Calculated properties

Compound & Space group & Case & Theory & Remark & Result \\
\hline
Cu–In pair (neutral atoms, isolated) & - & lowest electronic state found, relative to the separate atoms & scalar-relativistic ωB97M-V & not checked against measurements & potential energy of interaction with the atoms 0.3 Å apart 8852.5 eV; potential energy of interaction with the atoms 0.35 Å apart 5942.5 eV; potential energy of interaction with the atoms 0.4 Å apart 4143.9 eV; potential energy of interaction with the atoms 0.45 Å apart 2989.5 eV; potential energy of interaction with the atoms 0.5 Å apart 2138.8 eV; potential energy of interaction with the atoms 0.6 Å apart 1131.5 eV \\
amorphous InGaZnO4 & - & Ga atom (bonded to 5 O; 2.52 Å from the defect) at interstitial H (charge +1; as a hydroxyl; nearest metals Zn at 2.5 Å, Ga at 2.5 Å, In at 2.6 Å, In at 3.4 Å and In at 3.4 Å) & r2SCAN & such values missed their lab check; a learned potential made the glass & C_Q(⁷¹Ga) -6.3 MHz; EFG tensor asymmetry 0.51 \\
Cl on Br-saturated Si(100)-2×1 (one Br per dimer atom) & - & coverage 0.85 per nm² & rev-vdW-DF2//r2SCAN+rVV10 & not checked against measurements & E_slab+ads − E_slab − E_ads,free -1.44 eV; adsorption energy referenced to half a gas-phase Cl2 molecule -0.02 eV \\
Al (aluminum) & Fm-3m, no. 225 & (111) cleavage with Pt replacing Al atoms at the fracture plane, 3.63 Pt per nm² or 1 per 4 primitive cells of the plane, neutral cell, cut between atomic planes 2.30 Å apart & r2SCAN & not checked against measurements & change in the work of rigid separation from the pure host value, per platinum atom 0.18 eV; maximum traction under rigid separation 15.0 GPa; peak traction change Δσ_max/σ_max,0 relative to the pure crystal 10.0 % \\